{"compound": "reaction Ru(PhEt)(chd)(g) + 16 N2O(g) → Ru(s) + C6H6(g) + 8 CO2(g) + 6 H2(g) + 16 N2(g)", "system": "PhEt: ethylbenzene, chd: 1,3-cyclohexadiene", "method": "r²SCAN+rVV10//rev-vdW-DF2", "remark": "this method missed its lab check, putting depositions too far uphill", "ΔE_elec of reaction [eV]": -37.16, "Δ_rG at 200 °C, p_i = 1 bar for every gas [eV]": -48.36, "Δ_rG at 300 °C, p_i = 1 bar for every gas [eV]": -50.31, "Δ_rG at 400 °C, p_i = 1 bar for every gas [eV]": -52.31}